Calculated properties

amorphous carbon-doped silicon oxide (SiCOH) with a methyl/Si molar ratio of two thirds (represented by Si27C18O45H54), one H2 molecule, at one cell's lowest site, centred 2.75 Å from the nearest atom of the undisturbed glass, closest contact H to H 2.59 Å, at rest
functional: r²SCAN+rVV10
remark: the glass is a bond-switching model
highest harmonic normal-mode frequency of the gas species with the glass network fixed: 4370 cm⁻¹
harmonic vibrational frequency of the guest's 2nd highest mode with the glass atoms frozen: 220 cm⁻¹
3rd highest harmonic normal-mode frequency of the gas species with the glass network fixed: 190 cm⁻¹
4th highest harmonic frequency of the guest (host atoms fixed): 160 cm⁻¹
5th highest harmonic frequency of the guest (host atoms fixed): 140 cm⁻¹

amorphous Si44N62H26 (a model of SiN:H at 20 at.% H concentration), one Xe atom, at one cell's bottleneck, in a ring of 8 Si and 8 N atoms, centred 1.27 Å from the nearest atom of the undisturbed glass, closest contact Xe to H 2.46 Å, at the transition state
functional: r²SCAN+rVV10
remark: the glass is a bond-switching model
highest harmonic normal-mode frequency of the gas species with the glass network fixed: 210 cm⁻¹
harmonic vibrational frequency of the guest's 2nd highest mode with the glass atoms frozen: 140 cm⁻¹

ZrO2 in the amorphous state, one Kr atom, at one cell's lowest site, centred 2.08 Å from the nearest atom of the undisturbed glass, closest contact Kr to O 2.70 Å, at rest
functional: r²SCAN+rVV10
remark: a learned potential made the glass
highest harmonic normal-mode frequency of the gas species with the glass network fixed: 180 cm⁻¹
harmonic vibrational frequency of the guest's 2nd highest mode with the glass atoms frozen: 130 cm⁻¹
3rd highest harmonic normal-mode frequency of the gas species with the glass network fixed: 120 cm⁻¹

Ta2O5 in the amorphous state, one H2O molecule, at one cell's lowest site, centred 2.3 Å from the nearest atom of the undisturbed glass, closest contact H to O 1.75 Å, at rest
functional: r²SCAN+rVV10
remark: a learned potential made the glass; for the intact gas, which may also react with the glass
7th highest harmonic frequency of the guest (host atoms fixed): 480 cm⁻¹
8th highest harmonic frequency of the guest (host atoms fixed): 270 cm⁻¹
9th highest harmonic frequency of the guest (host atoms fixed): 190 cm⁻¹

Si28B24N54C8H10 model of amorphous SiBCN with 8 at.% hydrogen, one triplet O2 molecule, at one cell's bottleneck, in a ring of 5 Si, 4 B, 1 C and 8 N atoms, centred 1.67 Å from the nearest atom of the undisturbed glass, closest contact O to H 1.85 Å, at the transition state
functional: r²SCAN+rVV10
remark: the glass is a bond-switching model; the search can miss sites where the gas takes an electron or reacts; for the intact gas, which may also react with the glass; another electronic state may be lower
highest harmonic normal-mode frequency of the gas species with the glass network fixed: 1430 cm⁻¹
harmonic vibrational frequency of the guest's 2nd highest mode with the glass atoms frozen: 250 cm⁻¹
3rd highest harmonic normal-mode frequency of the gas species with the glass network fixed: 200 cm⁻¹
4th highest harmonic frequency of the guest (host atoms fixed): 120 cm⁻¹
5th highest harmonic frequency of the guest (host atoms fixed): 80 cm⁻¹

organosilicate glass (SiCOH) with CH3/Si = 1/3 (Si30C10O55H30 model), one Kr atom, at one cell's bottleneck, in a ring of 11 Si and 11 O atoms, centred 1.21 Å from the nearest atom of the undisturbed glass, closest contact Kr to H 2.64 Å, at the transition state
functional: r²SCAN+rVV10
remark: the glass is a bond-switching model
highest harmonic normal-mode frequency of the gas species with the glass network fixed: 130 cm⁻¹
harmonic vibrational frequency of the guest's 2nd highest mode with the glass atoms frozen: 80 cm⁻¹

non-crystalline SiCN hydrogenated to 39 at.% H (cell formula Si36N22C28H54), one NO molecule, at one cell's lowest site, centred 2.24 Å from the nearest atom of the undisturbed glass, closest contact N to H 2.24 Å, at rest
functional: r²SCAN+rVV10
remark: the glass is a bond-switching model; the search can miss sites where the gas takes an electron or reacts
highest harmonic normal-mode frequency of the gas species with the glass network fixed: 1910 cm⁻¹
harmonic vibrational frequency of the guest's 2nd highest mode with the glass atoms frozen: 200 cm⁻¹
3rd highest harmonic normal-mode frequency of the gas species with the glass network fixed: 120 cm⁻¹
4th highest harmonic frequency of the guest (host atoms fixed): 100 cm⁻¹
5th highest harmonic frequency of the guest (host atoms fixed): 70 cm⁻¹
6th highest harmonic frequency of the guest (host atoms fixed): 60 cm⁻¹

amorphous Si4O5N2, one CO2 molecule, at one cell's lowest site, centred 2.87 Å from the nearest atom of the undisturbed glass, closest contact C to O 2.86 Å, at rest
functional: r²SCAN+rVV10
remark: a learned potential made the glass; for the intact gas, which may also react with the glass
7th highest harmonic frequency of the guest (host atoms fixed): 100 cm⁻¹
8th highest harmonic frequency of the guest (host atoms fixed): 90 cm⁻¹
9th highest harmonic frequency of the guest (host atoms fixed): 60 cm⁻¹

HfO2 in the amorphous state, one H2O molecule, at one cell's lowest site, centred 2.45 Å from the nearest atom of the undisturbed glass, closest contact H to O 1.56 Å, at rest
functional: r²SCAN+rVV10
remark: a learned potential made the glass; for the intact gas, which may also react with the glass
highest harmonic normal-mode frequency of the gas species with the glass network fixed: 3680 cm⁻¹
harmonic vibrational frequency of the guest's 2nd highest mode with the glass atoms frozen: 2640 cm⁻¹
3rd highest harmonic normal-mode frequency of the gas species with the glass network fixed: 1560 cm⁻¹
4th highest harmonic frequency of the guest (host atoms fixed): 1040 cm⁻¹
5th highest harmonic frequency of the guest (host atoms fixed): 760 cm⁻¹
6th highest harmonic frequency of the guest (host atoms fixed): 690 cm⁻¹

Si40O40N18C10H14 model of amorphous SiOCN with 11 at.% hydrogen, one HCl molecule, at one cell's bottleneck, in a ring of 8 Si, 1 C, 2 N and 5 O atoms, centred 2.19 Å from the nearest atom of the undisturbed glass, closest contact H to H 2.09 Å, at the transition state
functional: r²SCAN+rVV10
remark: the glass is a bond-switching model; for the intact gas, which may also react with the glass
highest harmonic normal-mode frequency of the gas species with the glass network fixed: 2890 cm⁻¹
harmonic vibrational frequency of the guest's 2nd highest mode with the glass atoms frozen: 610 cm⁻¹
3rd highest harmonic normal-mode frequency of the gas species with the glass network fixed: 250 cm⁻¹
4th highest harmonic frequency of the guest (host atoms fixed): 200 cm⁻¹
5th highest harmonic frequency of the guest (host atoms fixed): 170 cm⁻¹

organosilicate glass (SiCOH) with 25% of its bridges as Si-CH2-Si (Si32C16O48H32 model), one H2 molecule, at one cell's bottleneck, centred 1.87 Å from the nearest atom of the undisturbed glass, closest contact H to H 1.93 Å, at the transition state
functional: r²SCAN+rVV10
remark: the glass is a bond-switching model
highest harmonic normal-mode frequency of the gas species with the glass network fixed: 4400 cm⁻¹
harmonic vibrational frequency of the guest's 2nd highest mode with the glass atoms frozen: 510 cm⁻¹
3rd highest harmonic normal-mode frequency of the gas species with the glass network fixed: 250 cm⁻¹
4th highest harmonic frequency of the guest (host atoms fixed): 220 cm⁻¹
5th highest harmonic frequency of the guest (host atoms fixed): 140 cm⁻¹

Si2N2O in the amorphous state, one H2 molecule, at one cell's lowest site, centred 2.7 Å from the nearest atom of the undisturbed glass, closest contact H to N 2.36 Å, at rest
functional: r²SCAN+rVV10
remark: a learned potential made the glass
highest harmonic normal-mode frequency of the gas species with the glass network fixed: 4330 cm⁻¹
harmonic vibrational frequency of the guest's 2nd highest mode with the glass atoms frozen: 460 cm⁻¹
3rd highest harmonic normal-mode frequency of the gas species with the glass network fixed: 380 cm⁻¹
4th highest harmonic frequency of the guest (host atoms fixed): 330 cm⁻¹
5th highest harmonic frequency of the guest (host atoms fixed): 310 cm⁻¹
6th highest harmonic frequency of the guest (host atoms fixed): 160 cm⁻¹

amorphous SiO2 (OH/Si = 1/6, modeled as Si36O75H6), one Ar atom, at one cell's lowest site, centred 3.49 Å from the nearest atom of the undisturbed glass, closest contact Ar to O 3.49 Å, at rest
functional: r²SCAN+rVV10
remark: the glass is a bond-switching model
highest harmonic normal-mode frequency of the gas species with the glass network fixed: 40 cm⁻¹
harmonic vibrational frequency of the guest's 2nd highest mode with the glass atoms frozen: 20 cm⁻¹

carbon-doped oxide (SiCOH) with one CH3 per Si (amorphous Si22C22O33H66 model), one Xe atom, at one cell's lowest site, centred 2.66 Å from the nearest atom of the undisturbed glass, closest contact Xe to H 2.84 Å, at rest
functional: r²SCAN+rVV10
remark: the glass is a bond-switching model
highest harmonic normal-mode frequency of the gas species with the glass network fixed: 70 cm⁻¹
harmonic vibrational frequency of the guest's 2nd highest mode with the glass atoms frozen: 50 cm⁻¹
3rd highest harmonic normal-mode frequency of the gas species with the glass network fixed: 50 cm⁻¹

hydrogenated amorphous carbon (a-C:H) with 36% H (modelled as C96H54), one Ar atom, at one cell's lowest site, centred 2.88 Å from the nearest atom of the undisturbed glass, closest contact Ar to H 2.89 Å, at rest
functional: r²SCAN+rVV10
remark: the glass is a bond-switching model
highest harmonic normal-mode frequency of the gas species with the glass network fixed: 60 cm⁻¹
harmonic vibrational frequency of the guest's 2nd highest mode with the glass atoms frozen: 40 cm⁻¹
3rd highest harmonic normal-mode frequency of the gas species with the glass network fixed: 30 cm⁻¹

densified amorphous SiO2, one NH3 molecule, at one cell's bottleneck, in a ring of 8 Si and 8 O atoms, centred 1.9 Å from the nearest atom of the undisturbed glass, closest contact H to O 1.99 Å, at the transition state
functional: r²SCAN+rVV10
remark: the glass is a bond-switching model
7th highest harmonic frequency of the guest (host atoms fixed): 550 cm⁻¹
8th highest harmonic frequency of the guest (host atoms fixed): 510 cm⁻¹
9th highest harmonic frequency of the guest (host atoms fixed): 400 cm⁻¹
10th highest harmonic frequency of the guest (host atoms fixed): 350 cm⁻¹
11th highest harmonic frequency of the guest (host atoms fixed): 250 cm⁻¹

amorphous silicon oxycarbide with 9% C and no H (modelled as Si42C10O64), one CO2 molecule, at one cell's lowest site, centred 2.9 Å from the nearest atom of the undisturbed glass, closest contact C to O 2.88 Å, at rest
functional: r²SCAN+rVV10
remark: the glass is a bond-switching model; for the intact gas, which may also react with the glass
highest harmonic normal-mode frequency of the gas species with the glass network fixed: 2410 cm⁻¹
harmonic vibrational frequency of the guest's 2nd highest mode with the glass atoms frozen: 1350 cm⁻¹
3rd highest harmonic normal-mode frequency of the gas species with the glass network fixed: 640 cm⁻¹
4th highest harmonic frequency of the guest (host atoms fixed): 640 cm⁻¹
5th highest harmonic frequency of the guest (host atoms fixed): 110 cm⁻¹
6th highest harmonic frequency of the guest (host atoms fixed): 100 cm⁻¹

amorphous SiC:H with a hydrogen content of 42 at.% (simulation cell Si40C44H60), one CO2 molecule, at one cell's bottleneck, centred 1.55 Å from the nearest atom of the undisturbed glass, closest contact O to H 1.92 Å, at the transition state
functional: r²SCAN+rVV10
remark: the glass is a bond-switching model; for the intact gas, which may also react with the glass
highest harmonic normal-mode frequency of the gas species with the glass network fixed: 2410 cm⁻¹
harmonic vibrational frequency of the guest's 2nd highest mode with the glass atoms frozen: 1350 cm⁻¹
3rd highest harmonic normal-mode frequency of the gas species with the glass network fixed: 590 cm⁻¹
4th highest harmonic frequency of the guest (host atoms fixed): 550 cm⁻¹
5th highest harmonic frequency of the guest (host atoms fixed): 400 cm⁻¹
6th highest harmonic frequency of the guest (host atoms fixed): 250 cm⁻¹

borophosphosilicate glass (Si28B6P4O75, B:P:Si = 3:2:14), one CO2 molecule, at one cell's bottleneck, in a ring of 5 Si, 3 B, 1 P and 9 O atoms, centred 1.69 Å from the nearest atom of the undisturbed glass, closest contact C to O 2.37 Å, at the transition state
functional: r²SCAN+rVV10
remark: the glass is a bond-switching model
7th highest harmonic frequency of the guest (host atoms fixed): 210 cm⁻¹
8th highest harmonic frequency of the guest (host atoms fixed): 150 cm⁻¹

Al2SiO5 in the amorphous state, one H2 molecule, at one cell's bottleneck, in a ring of 4 Al, 4 Si and 8 O atoms, centred 1.62 Å from the nearest atom of the undisturbed glass, closest contact H to O 1.94 Å, at the transition state
functional: r²SCAN+rVV10
remark: a learned potential made the glass
highest harmonic normal-mode frequency of the gas species with the glass network fixed: 4510 cm⁻¹
harmonic vibrational frequency of the guest's 2nd highest mode with the glass atoms frozen: 840 cm⁻¹
3rd highest harmonic normal-mode frequency of the gas species with the glass network fixed: 760 cm⁻¹
4th highest harmonic frequency of the guest (host atoms fixed): 460 cm⁻¹
5th highest harmonic frequency of the guest (host atoms fixed): 390 cm⁻¹

amorphous GeS2, one He atom, at one cell's bottleneck, centred 2.49 Å from the nearest atom of the undisturbed glass, closest contact He to S 2.69 Å, at the transition state
functional: r²SCAN+rVV10
remark: a learned potential made the glass
highest harmonic normal-mode frequency of the gas species with the glass network fixed: 370 cm⁻¹
harmonic vibrational frequency of the guest's 2nd highest mode with the glass atoms frozen: 260 cm⁻¹

amorphous Al2O3, one Ar atom, at one cell's lowest site, centred 2.48 Å from the nearest atom of the undisturbed glass, closest contact Ar to O 2.66 Å, at rest
functional: r²SCAN+rVV10
remark: a learned potential made the glass; bonds of the glass change; counted from a lower form of the glass
highest harmonic normal-mode frequency of the gas species with the glass network fixed: 230 cm⁻¹
harmonic vibrational frequency of the guest's 2nd highest mode with the glass atoms frozen: 220 cm⁻¹
3rd highest harmonic normal-mode frequency of the gas species with the glass network fixed: 170 cm⁻¹

TiO2 in the amorphous state, one Ne atom, at one cell's bottleneck, in a ring of 5 Ti and 5 O atoms, centred 1.79 Å from the nearest atom of the undisturbed glass, closest contact Ne to O 2.18 Å, at the transition state
functional: r²SCAN+rVV10
remark: a learned potential made the glass
highest harmonic normal-mode frequency of the gas species with the glass network fixed: 430 cm⁻¹
harmonic vibrational frequency of the guest's 2nd highest mode with the glass atoms frozen: 260 cm⁻¹

non-crystalline SiCN hydrogenated to 21 at.% H (cell formula Si46N32C26H28), one CH4 molecule, at one cell's bottleneck, in a ring of 10 Si, 4 C and 6 N atoms, centred 1.18 Å from the nearest atom of the undisturbed glass, closest contact H to H 1.65 Å, at the transition state
functional: r²SCAN+rVV10
remark: the glass is a bond-switching model; for the intact gas, which may also react with the glass
highest harmonic normal-mode frequency of the gas species with the glass network fixed: 3300 cm⁻¹
harmonic vibrational frequency of the guest's 2nd highest mode with the glass atoms frozen: 3250 cm⁻¹
3rd highest harmonic normal-mode frequency of the gas species with the glass network fixed: 3150 cm⁻¹
4th highest harmonic frequency of the guest (host atoms fixed): 3040 cm⁻¹
5th highest harmonic frequency of the guest (host atoms fixed): 1560 cm⁻¹
6th highest harmonic frequency of the guest (host atoms fixed): 1540 cm⁻¹